Computed values

Q: What does rev-vdW-DF2 give for Ba₂CuGa (R3m)?
A: The magnetization M is 0.0 μB per atom.

Q: What does DFT-r2SCAN give for CuEuFTe (P4/nmm) (remark: the magnetic order is undecided)?
A: The magnetization M is 1.8 μB per atom.

Q: What does HSEsol give for Mn₂S₄Tl (P2/m) (remark: the magnetic order is undecided)?
A: The magnetization M is 1.0 μB per atom.

Task: estimate the HSEsol result for Br₂Pb₂Te (C2/m).
Answer: magnetization M 0.0 μB per atom

Q: What does DFT-r2SCAN give for C₅Hf₄U (R-3m)?
A: The magnetization M is 0.0 μB per atom.

Q: What does DFT-r2SCAN give for InGaSe3 (P61)?
A: The magnetization M is 0.0 μB per atom.

Q: What does r²SCAN+rVV10 give for Bi₄MgSe₇ (P-3m1)?
A: The magnetization M is 0.0 μB per atom.

Q: What does DFT-PBEsol give for LaAuCd (P-62m)?
A: The magnetization M is 0.0 μB per atom.

Q: What does r²SCAN+U give for Fe8O9 (P-1)?
A: The magnetization M is 0.0 μB per atom.

Task: estimate the DFT-r2SCAN result for hafnium disilicide (Fddd).
Answer: magnetization M 0.0 μB per atom

Q: What does DFT-r2SCAN give for Fe₄GeNi₁₅ (P4/mmm) (remark: the magnetic order is undecided)?
A: The magnetization M is 1.1 μB per atom.

Task: estimate the DFT-r2SCAN result for B₂BaGa₂O₇ (Cmcm).
Answer: magnetization M 0.0 μB per atom

Q: What does r²SCAN+rVV10 give for Ba₂S₆Th (P4₂/nmc)?
A: The magnetization M is 0.0 μB per atom.

Q: What does DFT-r2SCAN give for AlCa₃N₃ (P2₁/c)?
A: The magnetization M is 0.0 μB per atom.

Task: estimate the r²SCAN+rVV10 result for InSb₂Se₃ (P-3m1).
Answer: magnetization M 0.0 μB per atom

Q: What does DFT-r2SCAN give for CaO₄Y₂ (Fd-3m)?
A: The magnetization M is 0.0 μB per atom.

Q: What does r²SCANh give for BaCd₂O₃ (Imm2)?
A: The magnetization M is 0.0 μB per atom.

Task: estimate the DFT-PBEsol result for YAuSi (P63mc).
Answer: magnetization M 0.0 μB per atom

Q: What does DFT-r2SCAN give for CaCu₄P₂ (P2₁/c)?
A: The magnetization M is 0.0 μB per atom.

Task: estimate the DFT-HSE06 result for Ca₃Ga₂N₄ (C2/c).
Answer: magnetization M 0.0 μB per atom

Task: estimate the vdW-DF-cx result for LiNaTe (Pnma).
Answer: magnetization M 0.0 μB per atom

Q: What does DFT-r2SCAN give for Fe₄Ga₈Gd (I4/mmm) (remark: the magnetic order is undecided)?
A: The magnetization M is 0.1 μB per atom.

Task: estimate the DFT-HSE06 result for AgAlCdTe₃ (C222₁).
Answer: magnetization M 0.0 μB per atom

Task: estimate the DFT-r2SCAN result for AgMn₃ (Pm-3m).
Answer: magnetization M 0.0 μB per atom